Computed values

Task: estimate the PBEsol on r2SCAN+rVV10 geometries result for a vacuum-separated HfO2 (110) slab containing 6 cation planes and constructed from the tetragonal structure (space group P42/nmc) (indexed on a 3.6 × 3.6 × 5.2 Å cell, with 2 × (O added as a peroxide) on each face per 26 Å² cell) (remark: not checked against measurements).
Answer: surface energy per unit area (mean of both faces, relative to the crystal and free O2 at 0 K) 1.7 J/m2, energy measured from the monoclinic (P21/c) bulk and a reservoir of free O2 at 0 K 589.6 meV per cation, energy of the uncleaved crystal above the bulk monoclinic phase (space group P21/c) 134.8 meV per cation and vacuum-level difference ΔE_vac between the two sides (absolute value) 0.01 eV

Q: What does PBEsol on r2SCAN+rVV10 geometries give for a freestanding (101)-oriented nonpolar Pbcn ZrO2 thin film with a thickness of 8 cation layers (indexed on a 5.0 × 5.6 × 5.2 Å cell, with 2 H2O taken up on each face per 41 Å² cell) (remark: the same calculation in r2SCAN+rVV10 missed its lab check; the Pbcn crystal isn't quite a minimum; it may have no barrier to the lower form; only metastable)?
A: The surface energy per unit area (mean of both faces, relative to the crystal and free H2O at 0 K) is 0.1 J/m2.

Task: estimate the PBEsol on r2SCAN+rVV10 geometries result for a slab model of the orthorhombic Pca21 Hf0.5Zr0.5O2 (011) surface (free-standing, 8 cation layers) (polar axis c, Hf and Zr in alternate planes, at +1.5% biaxial strain, with 1 × (OH⁻ added on the positive face and H⁺ added on the negative face) per 39 Å² cell) (remark: not checked against measurements).
Answer: surface energy per unit area (mean of both faces, relative to the equally strained crystal and free H2O at 0 K) 1.1 J/m2, energy relative to the bulk monoclinic (P21/c) phase without strain and free H2O at 0 K 413.0 meV per cation and parent-crystal energy at the film's strain, referenced to the bulk monoclinic P21/c phase at zero strain 74.2 meV per cation